Calculated properties

## T-phase (P42/nmc) ZrO2 (110) film with 6 layers of metal ions and vacuum on both sides, indexed on a 3.6 × 3.6 × 5.2 Å cell, bare
r2SCAN+rVV10 results
remark: not checked against measurements; it may have no barrier to the lower form; only metastable
energy above the lowest structure found for this film: 149 meV per cation

## a free-standing (112) film of 8 cation layers cut from tetragonal (P42/nmc) HfO2, indexed on a 3.6 × 3.6 × 5.2 Å cell, with 1 H2O taken up on each face per 36 Å² cell
r2SCAN+rVV10 results
remark: not checked against measurements; it may have no barrier to the lower form; only metastable
energy above the lowest structure found for this film: 20 meV per cation